Calculated properties

## Sr12Al14O33 in No. 1
r2SCAN results
density ρ: 3.45 g cm⁻³
E_hull (compound itself excluded from the hull): 13 meV/atom
cohesive energy of the solid: 6.07 eV atom⁻¹

## alpha-PdSn2
LDA results
density ρ: 9.14 g cm⁻³
E_hull (compound itself excluded from the hull): -16 meV/atom
DOS at EF: 0.36 per eV per atom

## Zr22InSb in No. 187, treated as non-magnetic
r2SCAN results
density ρ: 6.71 g cm⁻³
cohesive energy of the solid: 5.52 eV atom⁻¹
DOS at EF: 0.787 per eV per atom

## Mg3MoO6 in No. 146
r2SCAN results
density ρ: 4.22 g cm⁻³
E_hull (compound itself excluded from the hull): 43 meV/atom
cohesive energy of the solid: 5.42 eV atom⁻¹

## La2Sn2O7 in No. 11
r2SCAN+rVV10 results
density ρ: 5.60 g cm⁻³
E_hull (compound itself excluded from the hull): 292 meV/atom
cohesive energy of the solid: 5.80 eV atom⁻¹

## ThTcGe2 in No. 62
r2SCAN+rVV10 results
density ρ: 9.85 g cm⁻³
E_hull (compound itself excluded from the hull): 38 meV/atom
cohesive energy of the solid: 5.87 eV atom⁻¹
DOS at EF: 0.71 per eV per atom

## AgNbO3 in No. 12
r2SCAN+rVV10 results
density ρ: 5.97 g cm⁻³
E_hull (compound itself excluded from the hull): 6 meV/atom
cohesive energy of the solid: 5.79 eV atom⁻¹
experimental value: AgNbO3 (phase not stated): density = 6.8 g/cm³ (theoretical (X-ray) density)

## Zr2TcFe3 in No. 194
r2SCAN results
density ρ: 8.07 g cm⁻³
E_hull (compound itself excluded from the hull): 23 meV/atom
cohesive energy of the solid: 5.49 eV atom⁻¹
DOS at EF: 0.36 per eV per atom

## ZrIrCu in No. 63
r2SCAN results
density ρ: 11.75 g cm⁻³
E_hull (compound itself excluded from the hull): -1 meV/atom
cohesive energy of the solid: 6.22 eV atom⁻¹
DOS at EF: 0.59 per eV per atom

## Al31TaO48 in No. 146
r2SCAN results
density ρ: 4.29 g cm⁻³
E_hull (compound itself excluded from the hull): 50 meV/atom
cohesive energy of the solid: 6.43 eV atom⁻¹

## CuPtS2 in No. 12
r2SCAN results
density ρ: 7.55 g cm⁻³
E_hull (compound itself excluded from the hull): 159 meV/atom
cohesive energy of the solid: 4.13 eV atom⁻¹

## palmierite-type Ba3Nb2O8 in R-3m
r2SCAN results
density ρ: 5.32 g cm⁻³
E_hull (compound itself excluded from the hull): 24 meV/atom
cohesive energy of the solid: 6.37 eV atom⁻¹

## Ca12Fe3InAl4Zr8Si4O48 in No. 5
r2SCAN+U results
density ρ: 4.14 g cm⁻³
E_hull (compound itself excluded from the hull): 4 meV/atom

## KNaCl2 in No. 166
r2SCAN results
density ρ: 2.10 g cm⁻³
E_hull (compound itself excluded from the hull): 19 meV/atom
cohesive energy of the solid: 3.28 eV atom⁻¹
experimental value: Na0.5K0.5Cl (alloy, Fm-3m): density = 2.0368 g/cm³ (directly measured bulk density, includes Schottky defects)

## ZrAsSe in Immm
r2SCAN results
density ρ: 6.57 g cm⁻³
E_hull (compound itself excluded from the hull): -10 meV/atom
cohesive energy of the solid: 4.97 eV atom⁻¹
DOS at EF: 0.13 per eV per atom

## Sn3S4 in C2/m
r2SCAN+rVV10 results
density ρ: 4.75 g cm⁻³
E_hull (compound itself excluded from the hull): 90 meV/atom
cohesive energy of the solid: 3.68 eV atom⁻¹

## KAu3Ge in No. 129
r2SCAN results
density ρ: 10.26 g cm⁻³
E_hull (compound itself excluded from the hull): 4 meV/atom
cohesive energy of the solid: 3.26 eV atom⁻¹
DOS at EF: 0.21 per eV per atom

## In7Ga25O48 in No. 8, treated as non-magnetic
B3LYP results
density ρ: 5.71 g cm⁻³

## Sn5SbTe4 in I4/mmm
r2SCAN+rVV10 results
density ρ: 6.59 g cm⁻³
E_hull (compound itself excluded from the hull): 17 meV/atom
cohesive energy of the solid: 3.23 eV atom⁻¹
DOS at EF: 0.24 per eV per atom

## Cu16Zn7CoSn8S32 in No. 82
r2SCAN results
density ρ: 4.61 g cm⁻³
E_hull (compound itself excluded from the hull): 1 meV/atom
cohesive energy of the solid: 3.65 eV atom⁻¹
DOS at EF: 0.00 per eV per atom

## Y2Rh2Zn in Immm
r2SCAN results
density ρ: 7.54 g cm⁻³
E_hull (compound itself excluded from the hull): -14 meV/atom
cohesive energy of the solid: 4.93 eV atom⁻¹
DOS at EF: 0.49 per eV per atom

## hexagonal antiperovskite Ba3SbN
r2SCAN results
density ρ: 5.46 g cm⁻³
E_hull (compound itself excluded from the hull): -123 meV/atom
cohesive energy of the solid: 3.78 eV atom⁻¹

## α′-NaV2O5
r2SCAN+U results
density ρ: 3.49 g cm⁻³
E_hull (compound itself excluded from the hull): -4 meV/atom
experimental value: NaV2O5 (α', Pmn21): density = 3.47 g/cm³ (X-ray density from lattice constants)

## defect pyrochlore CsW2O6
r2SCAN results
density ρ: 7.19 g cm⁻³
E_hull (compound itself excluded from the hull): 28 meV/atom
cohesive energy of the solid: 6.09 eV atom⁻¹
DOS at EF: 0.49 per eV per atom